Calculated properties

At the DFT code (PBE) level, Pt<sub>3</sub>Ga/Re/Ir(111) (ε = +2%, T = 50 °C) shows a d-band center of -2.93 eV, a lowest second-layer exchange energy of 1.15 eV, an E<sub>ads</sub>(CO) of -1.34 eV, a M–CO stretching frequency of atop CO of 447 1/cm and a stretching frequency ν(C–O) for top-site CO of 2060 1/cm.
At the VASP (RPBE) level, the Ir<sub>3</sub>Ag/Ir(111) slab strained by +2% and held at 200 °C shows a d-band center of -1.77 eV, a lowest second-layer exchange energy of 0.75 eV, a stretching frequency ν(C–O) for top-site CO of 2032 1/cm and a coverage of CO of 0.49 ML.
According to VASP (RPBE), the Pt overlayer on Ru(0001) has a d-band center of -2.45 eV, a lowest second-layer exchange energy of 0.61 eV, an OH adsorption energy relative to the scaling line of 0.03 eV, a η(ORR) of 0.597 V and an overpotential for HER of 0.00 V.
According to VASP (RPBE), Pd/Rh/Ir(111) at +1.5% strain has a d-band center of -1.86 eV, a lowest second-layer exchange energy of 0.50 eV, an OH adsorption energy relative to the scaling line of 0.05 eV and a η(ORR) of 0.724 V.
At the RPBE level, Pt<sub>3</sub>Rh/Pd/Pt(111) (ε = +2%, T = 50 °C) shows a d-band center of -1.97 eV, a lowest second-layer exchange energy of -0.41 eV and an E<sub>ads</sub>(CO) of -1.80 eV.
At the VASP (RPBE) level, Pd<sub>3</sub>Pt/Ag/Pd(111) (ε = −1%, T = 50 °C) shows a d-band center of -1.49 eV, a lowest second-layer exchange energy of 0.23 eV, an E<sub>ads</sub>(CO) of -1.46 eV and a coverage of CO of 0.49 ML.
At the VASP (RPBE) level, Pt/Pd(111) under −1.3% strain shows a d-band center of -1.94 eV, a lowest second-layer exchange energy of 0.03 eV, an OH adsorption energy relative to the scaling line of 0.31 eV and a η(ORR) of 0.537 V.
According to VASP (RPBE), the Pd/Rh/Au(111) surface strained by +2% has a d-band center of -1.68 eV, a lowest second-layer exchange energy of -0.10 eV, an OH adsorption energy relative to the scaling line of -0.31 eV and a η(ORR) of 1.29 V.
At the RPBE level, Pt/Ir(111) at +2% strain, 110 °C shows a d-band center of -2.50 eV and a lowest second-layer exchange energy of 0.64 eV.
According to VASP (RPBE), Au/Pd(111) at −1% strain has a d-band center of -3.10 eV, a lowest second-layer exchange energy of 0.19 eV, a η(ORR) of 0.896 V and an electrochemical dissolution potential of 1.61 V.
According to RPBE, the Au<sub>3</sub>Cu overlayer on Pt-covered Au(111) held at 200 °C has a d-band center of -3.10 eV and a lowest second-layer exchange energy of 0.01 eV.
At the RPBE level, Pt/Re/Rh(111) at +1% strain, 150 °C shows a d-band center of -2.88 eV, a lowest second-layer exchange energy of 0.50 eV and an E<sub>ads</sub>(CO) of -0.939 eV.